Calculated properties

Crystal  System  Method  Remark  Mo 3d5/2 core-level binding energy relative to EF (calibrated against one experimental peak) [eV]  ΔBE(Mo 3d5/2) vs. the substrate peak [eV]  Initial-state part of BE(Mo 3d5/2) − BE(substrate Mo 3d5/2) [eV]  Final-state (screening) contribution to the Mo 3d5/2 binding energy shift from the substrate line [eV]
(110) surface of molybdenum with a 2×1 superstructure of oxygen in threefold hollows at half-monolayer coverage  surface Mo atom (bonded to O and 10 Mo, and to Cl of the adsorbate; 1.1 Å below the adsorbate-free surface's top heavy atom; one of 2 alike) beside reacted BCl3 (split into BCl2 (on Mo and O) and Cl (on Mo)), coverage 0.89 per nm²  r²SCAN ΔSCF on r²SCAN+rVV10 geometries  its lab check passed, but had no case like this; other products may be lower  228.05  0.15  0.29  -0.14